crystal  symmetry  functional  product of resistivity and electron mean free path along the least favourable axis [×10⁻¹⁶ Ω m²]
RhV$_3$Nb$_4$  #123  r²SCAN  15.3
Ga$_6$Au$_3$Y$_2$  #189  r²SCAN  31.6